Simulation summary

We ran hybrid DFT (HSE06) on substitutional N at the O site in amorphous InGaZnO$_{4}$ (first coordination shell of the O site before defect formation: Zn 1.97 Å, Ga 2.01 Å, In 2.11 Å, In 2.54 Å) (remark: a learned potential made the glass; not checked against measurements, and a related check on crystals missed; one site in one model) and found that its reaction energy of filling the O vacancy (negative if favourable) (from ½N2, charge 0 when empty and -1 when filled, Fermi level at the conduction band minimum) is 0.69 eV and its reaction energy of filling the O vacancy (negative if favourable) (from ½N2, charge +2 when empty and -1 when filled, Fermi level at the conduction band minimum) is 0.24 eV.